| Crystal | Space group | Case | Theory | Remark | Result |
|---|---|---|---|---|---|
| Al2GeTe | I-42d | (101) surface | r2SCAN | may be polar | surface energy 0.8 J/m2 |
| V5Te4 | C2/m | - | r2SCAN | - | density 6.29 g/cm³; energy above competing phases 27 meV/atom; cohesive energy 4.14 eV/atom; states at Fermi level 0.16 per eV per atom |